- 4H-SiC [P63mc], Si on C's site next to interstitial O, 4H polytype, charge +1, spin 1/2, on the quasi-cubic site of C, about C1 symmetry, nucleus: Si with 4 C at 1.87 to 1.89 Å, 4.63 Å from the atom with the most spin: r²SCAN on HSE06 geometries (remark: this charge is never the stable one; the isotropic part lacks core polarization) ²⁹Si a_iso -55.7 MHz, axial spin-dipolar term b of the ²⁹Si A-tensor (A∥ = a_iso + 2b) -7.21 MHz